Calculated properties

Sr5Ga in P4/mmm
functional: r²SCAN
magnetic moment: 0.00 μB per atom

yttrium copper antimonide YCu₂Sb₂ in Cmcm, #63
functional: r²SCAN
resistivity times mean free path along worst axis: 99.2 ×10⁻¹⁶ Ω m²